AlAsLi (P-3m1) | DD-r2SCANH with spin-orbit coupling | DD-r²SCANH direct–fundamental gap difference E_g,dir − E_g 1.10 eV
Pt3Sb4Th3 (I-43d) | DD-r2SCANH with spin-orbit coupling | DD-r²SCANH direct–fundamental gap difference E_g,dir − E_g 0.00 eV
IrPS (P213) | DD-r2SCANH with spin-orbit coupling | DD-r²SCANH direct–fundamental gap difference E_g,dir − E_g 0.53 eV
gahnite (zinc aluminate) | DD-r2SCANH with spin-orbit coupling | DD-r²SCANH direct–fundamental gap difference E_g,dir − E_g 0.00 eV
AlBeN4PZn (Pna21) | DD-r2SCANH with spin-orbit coupling | DD-r²SCANH direct–fundamental gap difference E_g,dir − E_g 0.00 eV
F4InSc (Cmcm) | DD-r2SCANH with spin-orbit coupling | DD-r²SCANH direct–fundamental gap difference E_g,dir − E_g 0.07 eV
ZnBe4Se5 (I-4) | DD-r2SCANH with spin-orbit coupling | DD-r²SCANH direct–fundamental gap difference E_g,dir − E_g 0.63 eV
AlNb3O24P6 (R3) | DD-r2SCANH with spin-orbit coupling | DD-r²SCANH direct–fundamental gap difference E_g,dir − E_g 0.04 eV
BeN4Si2Zn (I-4) | DD-r2SCANH with spin-orbit coupling | DD-r²SCANH direct–fundamental gap difference E_g,dir − E_g 0.17 eV
Zn3BeTe4 (I-42m) | DD-r2SCANH with spin-orbit coupling | DD-r²SCANH direct–fundamental gap difference E_g,dir − E_g 0.08 eV
O9Sb8 (R3m) | DD-r2SCANH with spin-orbit coupling | DD-r²SCANH direct–fundamental gap difference E_g,dir − E_g 0.25 eV
Cu2GeO3 (Cc) | DD-r2SCANH with spin-orbit coupling | DD-r²SCANH direct–fundamental gap difference E_g,dir − E_g 0.14 eV
Mg3S2Se (Immm) | DD-r2SCANH with spin-orbit coupling | DD-r²SCANH direct–fundamental gap difference E_g,dir − E_g 0.03 eV
MgS3Zr (R-3) | DD-r2SCANH with spin-orbit coupling | DD-r²SCANH direct–fundamental gap difference E_g,dir − E_g 0.40 eV
InVO4 (I41/amd) | DD-r2SCANH with spin-orbit coupling | DD-r²SCANH direct–fundamental gap difference E_g,dir − E_g 0.00 eV
ordered In0.5Ga0.5F2 (Cc) | DD-r2SCANH with spin-orbit coupling | DD-r²SCANH direct–fundamental gap difference E_g,dir − E_g 0.00 eV
Li2CaO2 (Pnma) | DD-r2SCANH | DD-r²SCANH direct–fundamental gap difference E_g,dir − E_g 0.00 eV
O6SiSr2Zr (Fm-3m) | DD-r2SCANH with spin-orbit coupling | DD-r²SCANH direct–fundamental gap difference E_g,dir − E_g 0.00 eV
CoP3Si3 (Cm) | DD-r2SCANH | DD-r²SCANH direct–fundamental gap difference E_g,dir − E_g 0.43 eV
Be2GaN4P (I-4) | DD-r2SCANH with spin-orbit coupling | DD-r²SCANH direct–fundamental gap difference E_g,dir − E_g 0.04 eV
Ge3Te6Y2 (C2/m) | DD-r2SCANH with spin-orbit coupling | DD-r²SCANH direct–fundamental gap difference E_g,dir − E_g 0.00 eV
Mg3Nb6O11 (P-3m1) | DD-r2SCANH with spin-orbit coupling | DD-r²SCANH direct–fundamental gap difference E_g,dir − E_g 0.50 eV
Ba2Ge5O18Si3 (P-6) | DD-r2SCANH with spin-orbit coupling | DD-r²SCANH direct–fundamental gap difference E_g,dir − E_g 0.20 eV
Ag2GeHgS4 (I-42m) | DD-r2SCANH with spin-orbit coupling | DD-r²SCANH direct–fundamental gap difference E_g,dir − E_g 0.00 eV